Computed values

According to r²SCAN, the (11-20) surface of NaSr3RuO6 in R-3c has an IP of 3.23 eV.

According to r²SCAN, the (102) surface of Sc2CoZn in P4/mmm has a γ_surf of 1.56 J/m^2.

According to the RPA on the volume (on r²SCAN's orbitals), triclinic InAsO4·H2O in P-1, #2 has a V_RPA of 10.90 Å³ per atom.

At the r²SCAN+rVV10 level, tetragonal CaGeN in P4/nmm, #129 shows a formation energy of -0.84 eV per atom.

At the r²SCAN+U level, a (010) slab of monoclinic Fe4Bi3GdO12 in Pm, #6 shows an IP of 5.17 eV.

According to r²SCAN, delafossite InCuO2 in R-3m, #166 has a modulus of rigidity of 40 GPa and a modulus of elasticity of 109 GPa.

According to r²SCAN+rVV10, a (0001) slab of trigonal InGeTe3 in P-31m, #162 has a γ_surf of 0.14 J/m^2.

At the r²SCAN level, KSnO2 in P-1 shows an incompressibility of 33 GPa.